First-principles data

Crystal; Functional; Minimum Ir-Ir distance [Å]
Σ15 (5-12)[11-2] symmetric tilt grain boundary in fcc Ir; DFT (r2SCAN); 2.45